Simulation summary

At the MACE-MPA-0 (machine-learned potential) level, rhombohedral LaZnAsO in R-3m shows an elastic stiffness constant C44 of 39.26 GPa, a polycrystalline Poisson's ratio ν (Hill average) of 0.300, a longitudinal acoustic velocity (polycrystalline average) of 4.764 km s⁻¹, a speed of sound (shear waves, polycrystal) of 2.545 km s⁻¹ and a Debye temperature (elastic) of 314.1 K. At the PET-MAD-S 1.6 (machine-learned potential) level, Y4InAl2N7 in R3m shows an elastic stiffness constant C44 of 95.10 GPa, a polycrystalline Poisson's ratio ν (Hill average) of 0.301, a longitudinal acoustic velocity (polycrystalline average) of 6.981 km s⁻¹, a speed of sound (shear waves, polycrystal) of 3.722 km s⁻¹ and a Debye temperature (elastic) of 533.4 K. According to PET-OMAD-S (machine-learned potential), tetragonal LaPd₄Ag₂ in I4/mmm has an elastic stiffness constant C44 of 30.65 GPa, a polycrystalline Poisson's ratio ν (Hill average) of 0.378, a longitudinal acoustic velocity (polycrystalline average) of 3.960 km s⁻¹, a speed of sound (shear waves, polycrystal) of 1.757 km s⁻¹ and a Debye temperature (elastic) of 226.0 K. According to LDA, cubic Rb₂PoCl₆ in Fm-3m has an elastic stiffness constant C44 of 12.20 GPa, a polycrystalline Poisson's ratio ν (Hill average) of 0.317, a longitudinal acoustic velocity (polycrystalline average) of 3.066 km s⁻¹, a speed of sound (shear waves, polycrystal) of 1.587 km s⁻¹ and a Debye temperature (elastic) of 174.9 K. At the PET-OMat-S (machine-learned potential) level, tetragonal AgFeSb in P4/nmm shows an elastic stiffness constant C44 of 19.68 GPa, a polycrystalline Poisson's ratio ν (Hill average) of 0.353, a longitudinal acoustic velocity (polycrystalline average) of 3.616 km s⁻¹, a speed of sound (shear waves, polycrystal) of 1.725 km s⁻¹ and a Debye temperature (elastic) of 217.9 K. At the PET-OMAD-S (machine-learned potential) level, tetragonal Na₂PH in I4mm shows an elastic stiffness constant C44 of 8.14 GPa, a polycrystalline Poisson's ratio ν (Hill average) of 0.272, a longitudinal acoustic velocity (polycrystalline average) of 4.932 km s⁻¹, a speed of sound (shear waves, polycrystal) of 2.758 km s⁻¹ and a Debye temperature (elastic) of 336.4 K. At the PET-OMat-S (machine-learned potential) level, tetragonal In₄AlP₅ in I-4 shows an elastic stiffness constant C44 of 45.75 GPa, a polycrystalline Poisson's ratio ν (Hill average) of 0.269, an empirically predicted hardness HV of 5.209 GPa, a longitudinal acoustic velocity (polycrystalline average) of 5.080 km s⁻¹, a speed of sound (shear waves, polycrystal) of 2.854 km s⁻¹ and a Debye temperature (elastic) of 322.8 K. According to r2SCAN, rhombohedral SbInS₃ in R3c has an elastic stiffness constant C44 of 5.74 GPa. At the PBEsol level, tetragonal PbSe₂ in I4/mcm shows an elastic stiffness constant C44 of 27.99 GPa, a polycrystalline Poisson's ratio ν (Hill average) of 0.327, a longitudinal acoustic velocity (polycrystalline average) of 3.260 km s⁻¹, a speed of sound (shear waves, polycrystal) of 1.654 km s⁻¹ and a Debye temperature (elastic) of 186.1 K. According to PET-MAD-S 1.6 (machine-learned potential), trigonal LiCaYF₆ in P3 has an elastic stiffness constant C44 of 62.17 GPa, a polycrystalline Poisson's ratio ν (Hill average) of 0.270, a longitudinal acoustic velocity (polycrystalline average) of 6.019 km s⁻¹, a speed of sound (shear waves, polycrystal) of 3.381 km s⁻¹ and a Debye temperature (elastic) of 498.1 K. At the LDA level, cubic Sr₂CdH₆ in Fm-3m shows an elastic stiffness constant C44 of 35.90 GPa, a polycrystalline Poisson's ratio ν (Hill average) of 0.220, a longitudinal acoustic velocity (polycrystalline average) of 4.536 km s⁻¹, a speed of sound (shear waves, polycrystal) of 2.717 km s⁻¹ and a Debye temperature (elastic) of 391.9 K. At the PET-OMAD-S (machine-learned potential) level, HgMgS2 in P3m1 shows an elastic stiffness constant C44 of 12.63 GPa, a polycrystalline Poisson's ratio ν (Hill average) of 0.380, a longitudinal acoustic velocity (polycrystalline average) of 3.905 km s⁻¹, a speed of sound (shear waves, polycrystal) of 1.716 km s⁻¹ and a Debye temperature (elastic) of 200.3 K. According to PET-OMAD-S (machine-learned potential), rhombohedral Y₂SiSe in R-3m has an elastic stiffness constant C44 of 64.06 GPa, a polycrystalline Poisson's ratio ν (Hill average) of 0.234, a longitudinal acoustic velocity (polycrystalline average) of 5.048 km s⁻¹, a speed of sound (shear waves, polycrystal) of 2.976 km s⁻¹ and a Debye temperature (elastic) of 341.2 K. At the HSE06 level, tetragonal YMn₂Ga₂ in I4/mmm (remark: not the ground state) shows an elastic stiffness constant C44 of 49.19 GPa and a largest atomic spin magnetic moment of 4.293 Bohr magnetons. At the PET-OMat-S (machine-learned potential) level, tetragonal BaIn₂Ga₂ in I4/mmm shows an elastic stiffness constant C44 of 25.63 GPa, a polycrystalline Poisson's ratio ν (Hill average) of 0.278, a longitudinal acoustic velocity (polycrystalline average) of 3.279 km s⁻¹, a speed of sound (shear waves, polycrystal) of 1.818 km s⁻¹ and a Debye temperature (elastic) of 201.1 K. According to PBEsol, tetragonal Ga₄SnBi₂Se in I-42m has an elastic stiffness constant C44 of 27.64 GPa, a polycrystalline Poisson's ratio ν (Hill average) of 0.287, a longitudinal acoustic velocity (polycrystalline average) of 3.389 km s⁻¹, a speed of sound (shear waves, polycrystal) of 1.853 km s⁻¹ and a Debye temperature (elastic) of 199.9 K. At the PET-OMat-S (machine-learned potential) level, tetragonal NbWMo₂Si₈ in P4/mmm shows an elastic stiffness constant C44 of 165.5 GPa, a polycrystalline Poisson's ratio ν (Hill average) of 0.194, a longitudinal acoustic velocity (polycrystalline average) of 7.563 km s⁻¹, a speed of sound (shear waves, polycrystal) of 4.660 km s⁻¹ and a Debye temperature (elastic) of 636.7 K. According to PBEsol, rhombohedral La₂AgAu in R-3m has an elastic stiffness constant C44 of 16.64 GPa, an orientationally averaged unscreened plasma frequency of 4.057 eV, a Drude plasma frequency for light polarized in the basal plane of 3.501 eV, a c-axis unscreened plasma energy of 4.987 eV, an orientation-averaged ρλ product of 13.76 10⁻¹⁶ Ω m² and an in-plane ρλ product of 17.91 10⁻¹⁶ Ω m². At the MACE-MPA-0 (machine-learned potential) level, rhombohedral NiMo₃Se₈ in R-3 shows an elastic stiffness constant C44 of 56.01 GPa, a polycrystalline Poisson's ratio ν (Hill average) of 0.299, a longitudinal acoustic velocity (polycrystalline average) of 4.686 km s⁻¹, a speed of sound (shear waves, polycrystal) of 2.508 km s⁻¹ and a Debye temperature (elastic) of 312.8 K. At the PET-OMat-S (machine-learned potential) level, tetragonal WNi₆Sn in P4/mmm shows an elastic stiffness constant C44 of 88.51 GPa, a polycrystalline Poisson's ratio ν (Hill average) of 0.333, a longitudinal acoustic velocity (polycrystalline average) of 5.102 km s⁻¹, a speed of sound (shear waves, polycrystal) of 2.556 km s⁻¹ and a Debye temperature (elastic) of 368.1 K. According to PET-OMat-S (machine-learned potential), Cd6HgTe7 in R3m has an elastic stiffness constant C44 of 11.05 GPa, a polycrystalline Poisson's ratio ν (Hill average) of 0.333, a longitudinal acoustic velocity (polycrystalline average) of 2.976 km s⁻¹, a speed of sound (shear waves, polycrystal) of 1.490 km s⁻¹ and a Debye temperature (elastic) of 150.0 K. According to MACE-MPA-0 (machine-learned potential), tetragonal NbRu₂Ni in P4/mmm has an elastic stiffness constant C44 of 128.8 GPa, a polycrystalline Poisson's ratio ν (Hill average) of 0.324, a longitudinal acoustic velocity (polycrystalline average) of 6.143 km s⁻¹, a speed of sound (shear waves, polycrystal) of 3.137 km s⁻¹ and a Debye temperature (elastic) of 433.6 K. According to PET-OMat-S (machine-learned potential), tetragonal K₂Mg₂SbBi in P4mm has an elastic stiffness constant C44 of 10.17 GPa, a polycrystalline Poisson's ratio ν (Hill average) of 0.237, a longitudinal acoustic velocity (polycrystalline average) of 3.143 km s⁻¹, a speed of sound (shear waves, polycrystal) of 1.845 km s⁻¹ and a Debye temperature (elastic) of 188.6 K. According to PET-OMAD-S (machine-learned potential), In3Ga2As4Sb in R3m has an elastic stiffness constant C44 of 0.86 GPa, a polycrystalline Poisson's ratio ν (Hill average) of 0.419, an empirically predicted hardness HV of 1.340 GPa, a longitudinal acoustic velocity (polycrystalline average) of 3.393 km s⁻¹, a speed of sound (shear waves, polycrystal) of 1.267 km s⁻¹ and a Debye temperature (elastic) of 142.4 K.